Simulation summary

substitutional Al on the Ni site at the Σ3 (111)[1-10] symmetric tilt grain boundary of CsCl-type NiAl (in place of an nickel atom 1.2 Å from the boundary plane, one antisite atom per 0.57 nm²) was studied in r²SCAN (remark: not checked against measurements), where its E_seg vs. substitutional solute in bulk NiAl (E_seg < 0: segregation favored) equals -0.70 eV.